Stillinger-Weber (force field) run on ordered Hg0.5Zn0.5S in Cm (remark: without LO-TO splitting) finished: highest zone-center phonon = 448 cm-1